{"formula": "elementary step cyclo[C(CH2)CHCHCHCH]* + O* -> cyclo[C(CH)CHCHCHCH]* + OH* on the Rh(211) surface", "xc": "rev-vdW-DF2", "carbon-hydrogen distance in the activated complex (bond being broken) [Å]": 1.62, "transition-state H–O distance for the bond being formed [Å]": 1.10, "imaginary frequency of the transition state (magnitude, rigid slab) [cm-1]": 643, "net Bader charge on the adsorbate in the activated complex [e]": -0.84, "ΔZPE‡ (forward) [eV]": -0.17}
{"formula": "the reaction cyclo[C(C(C)(CH3))CCC(CH)CHCH]* + O* → cyclo[C(C(C)(CH3))CCC(C)CHCH]* + OH* on Ru(0001)", "xc": "rev-vdW-DF2", "carbon-hydrogen distance in the activated complex (bond being broken) [Å]": 1.50, "transition-state H–O distance for the bond being formed [Å]": 1.25, "imaginary frequency of the transition state (magnitude, rigid slab) [cm-1]": 1562, "net Bader charge on the adsorbate in the activated complex [e]": -1.89, "ΔZPE‡ (forward) [eV]": -0.15}
{"formula": "reaction MoCp(CO)2(NO)* → Mo(cyclo[CCHCHCHCH])(CO)2(NO)* + H* on Mo(110) precovered with 4.6 H per nm²", "case": "surface cell area 1.75 nm²", "xc": "rev-vdW-DF2", "remark": "the barrier may be too high, as the path starts above the reactants' lowest state", "carbon-hydrogen distance in the activated complex (bond being broken) [Å]": 1.49, "imaginary frequency of the transition state (magnitude, rigid slab) [cm-1]": 1033, "net Bader charge on the adsorbate in the activated complex [e]": -2.51, "ΔZPE‡ (forward) [eV]": -0.19}